intermediate in the aqueous cleavage of the Nb-N bond of NbO(OH)2-NHNbO(OH)2 (a cluster model of the oxidised surface of a nitride of Nb) by HCl, 3 further explicit waters, etchant at 1 mol/L, its parts already together, a path on which the metal first binds the new group; at this point: with the bond whole and a new group other than water on the metal by ωB97M-V/SMD//B3LYP-D4 => Wiberg bond index (WBI) for the Nb-N bond to the departing group 0.40, IAO atomic charge at the Nb centre 1.70 e, IAO partial charge of the leaving nitrogen atom -0.96 e, WBI of the newly formed Nb–Cl bond 0.57
first intermediate in the aqueous cleavage of the Nb-N bond of NbO(OH)2-NHNbO(OH)2 (a cluster model of the oxidised surface of a nitride of Nb) by H2O2 (keeping its O-O bond), 3 further explicit waters, etchant at 1 mol/L, a path on which the metal first binds the new group; at this point: with the bond whole and a new group other than water on the metal by ωB97M-V/SMD//B3LYP-D4 => Wiberg bond index (WBI) for the Nb-N bond to the departing group 0.39, IAO atomic charge at the Nb centre 1.82 e, IAO partial charge of the leaving nitrogen atom -0.96 e